Compound; Symmetry; Method; Remark; Enthalpy of formation [eV per atom]
Hf1 N1 Zr2; No. 71; LAK; doubtful: it includes the strain energy of another functional's geometry; -0.97